First-principles data

GaAl3As2Sb2 in P-4m2 was studied in SCAN (remark: doubtful: it includes the strain energy of another functional's geometry), where its formation energy from the elements equals -0.37 eV atom⁻¹.
LaPd2Ag3 in P6/mmm was studied in PBEsol, where its formation energy from the elements equals -0.39 eV atom⁻¹.
WRh2Cu in I4/mmm was studied in HSE06 (remark: doubtful: it includes the strain energy of another functional's geometry), where its formation energy from the elements equals -0.21 eV atom⁻¹.
Within r2SCAN, CrCu3As2 in P-4m2 is found to have a formation energy from the elements of -0.02 eV atom⁻¹.
Pb3ZrTi2O9 in P4mm was studied in r2SCAN, where its formation energy from the elements equals -2.59 eV atom⁻¹.
Within PET-OMat-S (machine-learned potential), In3Ga4PAs6 in Cm is found to have a formation energy from the elements of -0.28 eV atom⁻¹.
CsNaLiLaI6 in R3 was studied in PET-OMAD-S (machine-learned potential), where its formation energy from the elements equals -1.47 eV atom⁻¹.
Within r2SCAN+D3(BJ), HgZnSi2P4 in I-4 is found to have a formation energy from the elements of -0.26 eV atom⁻¹.